formula  symmetry  system  observed  theory  remark  result
SnSi2  P3m1  (11-20) surface, 4.1 Å film, hydrogen-capped  -  r2SCAN+rVV10  -  electron affinity 2.91 eV
AgLiCl2  R-3m  (10-10) surface, 7.5 Å film  -  DFT (PBE)  -  computed band gap 2.30 eV
α-tantalum  -  -  -  DFT (PBEsol)  -  density of states within about 0.4 eV of the Fermi level 1.268 states/eV per atom
Al5GaTi6  C2/m, #12  (001) facet, 11.8 Å film  -  r2SCAN+SOC  -  computed band gap 0.00 eV
ordered Si0.5Ge0.5  P-3m1, #164  point defect Ga_{Si} (next to 4 Si), under -1.2% of biaxial strain in the (0001) plane, 1 in 16  -  PET-MAD-S 1.6 (machine-learned potential)  -  substitution energy 0.22 eV
ordered AlSe0.5S0.5  P63mc, #186  2D form, 3 layers  -  HSE06@PBE  doubtful  electron affinity 4.03 eV
ordered Ge0.125Si0.875  P3m1, #156  -  -  DFT (PBEsol)  -  computed widest gap near the Fermi level 0.349 eV; computed gap between filled and empty levels 0.349 eV
AlGa2In3Se6  Cm, #8  -  -  PBE+D3(BJ)  -  formation energy -0.49 eV/atom
3R-molybdenum disulphide  -  2D form, 1 layer  -  HSE06@PBE  doubtful: the step to a band edge, which was taken from another method's bands, may not hold here  computed smallest direct gap 2.328 eV
Co3Ge2  P-6m2, #187  (11-20) facet, 7.7 Å film  -  DFT (PBEsol)  -  mean distance to the nearest neighbour 2.331 Å; distance between the film's outermost nuclei 6.098 Å; shortest distance between two atoms 2.221 Å
Si4Sn3Ge  Pm-3m  -  -  DFT (PBEsol)  -  formation energy 0.32 eV/atom
Co2NiSi2V  Pmn21, #31  (100) facet, 7.3 Å film  -  rVV10  -  density of states within about 0.2 eV of the Fermi level 0.730 states/eV per atom
LaCu2In  -  (110) film, about 7 Å thick, with Sc for the outermost In  -  DFT (PBEsol)  -  density of states within about 0.2 eV of the Fermi level 1.059 states/eV per atom
β-stannous fluoride  -  (001) facet, 16.5 Å film  -  PET-OMat-S (machine-learned potential)  -  surface energy 0.09 J/m2
manganese(II) sulfide  Fm-3m, #225  point defect Cd_{Mn}, 1 in 16  -  DFT (PBEsol)  not the ground state  density of states within about 0.4 eV of the Fermi level 0.575 states/eV per atom; spin polarisation near the Fermi level -13.77 %; net spin moment of the cell 64.13 μB; largest spin moment on one atom 3.780 μB
Al2Si2Sr  P-3m1, #164  (11-20) facet, 4.2 Å film  -  DFT (PBE)  -  electron affinity 3.34 eV
AgCoCuPd  P3m1, #156  -  -  MACE-MPA-0 (machine-learned potential)  -  shear modulus (Hill average) 33.48 GPa; Young's modulus (Hill average) 90.71 GPa; elastic constant C11 147.6 GPa; elastic constant C12 79.78 GPa; elastic constant C13 76.36 GPa; elastic constant C33 179.7 GPa
ordered Cd0.6Zn0.4S0.8Se0.2  Cm, #8  point defect V_{S}[0] (site 2 of 4), 30-atom cell  -  DFT (PBE)  -  mean outward shift of the defect site's first shell of neighbours 0.037 Å; largest shift of a host atom 0.811 Å
Pt  Fm-3m  (001) surface, 13.9 Å film  -  DFT (PBE)  -  density of states within about 0.2 eV of the Fermi level 1.983 states/eV per atom
GeSiW  Cmcm, #63  point defect As_{Si}, 1 in 12  -  DFT (PBE)  -  lattice constant a 4.663 Å; lattice constant b 8.097 Å; lattice constant c 4.657 Å; mean distance from the doped site to its 10 nearest neighbours 2.723 Å; change in volume per atom 0.678 %
Si4TaW  Cmmm, #65  (010) facet, 4.0 Å film  -  DFT (PBEsol)  -  density of states within about 0.2 eV of the Fermi level 1.089 states/eV per atom
zinc-blende AlAs  F-43m  (110) surface, 8.1 Å film  bulk AlAs (zincblende, F-43m): smallest direct gap = 3.14 eV (300 K, transmission)  HSE06@PBE  -  computed smallest direct gap 2.337 eV
BiGeSbTe4  -  point defect V_{Te}[0] (next to 3 Bi) in a sheet, 28-atom cell  -  DFT (PBEsol)  doubtful  electron affinity 4.40 eV
AlBN2  -  film, in (11-20) orientation,, about 9 Å thick ({110} on the underlying cubic axes), with P for the outermost N  -  HSE06@PBE  -  electron affinity 3.27 eV
ordered Sn0.5Si0.5O2  Cmmm, #65  point defect N_{O} (4-fold site), 25% N  -  mBJ  -  net spin moment of the cell 1 μB; largest spin moment on one atom 0.655 μB
AgCu2Sn  Pmm2, #25  -  -  PET-OMat-S (machine-learned potential)  -  bulk modulus 90 GPa
LaCo2Ge2  I4/mmm  (101) surface, 11.4 Å film  -  DFT (PBE)  -  mean distance to the nearest neighbour 2.428 Å; distance between the film's outermost nuclei 10.51 Å
AlSc2  P63/mmc, #194  (11-20) facet, 7.3 Å film  -  DFT (PBE)  -  density of states within about 0.2 eV of the Fermi level 1.333 states/eV per atom
L12 La3In  Pm-3m  neutral In vacancy, 32-atom cell  -  r2SCAN meta-GGA  -  mean outward shift of the defect site's first shell of neighbours 0.055 Å; largest shift of a host atom 0.055 Å
ordered CdS0.5Se0.5  P4/mmm, #123  point defect S_{Se}[0], 32-atom cell, from the pure elements  -  MACE-MPA-0 (machine-learned potential)  -  formation energy -0.07 eV
SrCaPbSnO6  Cm  -  -  DFT (PBE)  -  formation energy -1.96 eV/atom
ordered In0.5Ga0.5P0.5Sb0.5  R3m, #160  point defect In_{i}[0], 28-atom cell  -  DFT (PBEsol)  -  density of states within about 0.4 eV of the Fermi level 0.168 states/eV per atom